| Formula | Case | Theory | Average Z*_Born(Ca) [e] | Average Z*_Born(Hf) [e] | Average Z*_Born(Zr) [e] | Average Z*_Born(W) [e] | Average Z*_Born(O) [e] |
|---|---|---|---|---|---|---|---|
| polar orthorhombic (Pca21) Hf0.5Zr0.5O2 with Ca on 3.12% of the cation sites and W on 3.12% of the cation sites | stress-free, one quasi-random Hf15Zr15CaWO64 cell | r2SCAN+rVV10 | 2.58 | 5.27 | 5.33 | 6.71 | -2.63 |